| crystal | system | functional | remark | net W growth per cycle (100 °C) [atoms/nm²] |
|---|---|---|---|---|
| three-step thermal ALD of W on the W(110) surface with sequential W(C₆H₆)₂, O₂ and CH₃OH exposures | doses: 10 Pa for 2 s then 100 Pa for 10 s then 100 Pa for 10 s, with 5 s purges | a mean-field microkinetic model on RPBE//rev-vdW-DF2 (worse than guessing on published processes) | this model missed its lab check; the model has no sink for the precursor's carbon, so any that stays limits growth; saturation is unsure, as dense layers rebuild the surface; no growth of W, with solid W17O47 favoured; that may be false, as this functional puts deposition too far uphill | 0.00 |